We ran r2SCAN+SOC on trigonal Hf2Zr2S3Se5 [No. 156] (remark: doubtful: it includes the strain energy of another functional's geometry) and found that its formation energy is -1.66 eV per atom.
We ran PET-MAD-S 1.6 (machine-learned potential) on monoclinic HfO2 [P21/c] (-3.6% uniaxial strain along [100], other dimensions held) and found that its energy relative to the unstrained cell is 15.90 meV/atom and its uniaxial stress, positive in tension is -12.00 GPa.
When monoclinic IrRhP2S2 [No. 4] is calculated with PBEsol (remark: doubtful), the hole mass (harmonic mean over directions) is 0.517 m_e.
When tetragonal Nb3Pd2 [No. 139] is calculated with HSE06, the formation energy is -0.32 eV per atom.